## α-cristobalite SiO2(101) with 2.4 trimethylsilyl-capped oxygen atoms and 2.4 OH groups per nm², band of the Si-O stretch of OH bonded to Si (mixed with the motion of the slab's own bonds; 2 modes per cell) at the reacting site before the step O-H* + HfCl4 → O-HfCl3* + HCl, cell area 1.6 nm²
PBEsol results
remark: one of several forms of this termination
⟨d⟩ of the stretching bonds: 1.631 Å